Simulation summary

* orthorhombic antipolar ZrO2 (space group No. 61, Pbca) containing barium on 3.12% and niobium on 6.25% of its cation sites, stress-free, one quasi-random Zr29Nb2BaO64 cell: r2SCAN+rVV10 average effective coordination number of Nb 6.5, mean bond distance of Nb to its bonded neighbours 2.048 angstrom, average effective coordination number of Zr 6.8, mean bond distance of Zr to its bonded neighbours 2.150 angstrom, average effective coordination number of Ba 7.0, mean bond distance of Ba to its bonded neighbours 2.504 angstrom
* tetragonal HfO2:Ba,Nb (P42/nmc, 6.25% Ba and 12.5% Nb relative to all cations), stress-free, one quasi-random Hf26Nb4Ba2O64 cell: r2SCAN+rVV10 (remark: the tetragonal cell is distorted, and is tetragonal only on average) average effective coordination number of Nb 5.2, mean bond distance of Nb to its bonded neighbours 1.960 angstrom, average effective coordination number of Hf 6.2, mean bond distance of Hf to its bonded neighbours 2.121 angstrom, average effective coordination number of Ba 7.7, mean bond distance of Ba to its bonded neighbours 2.556 angstrom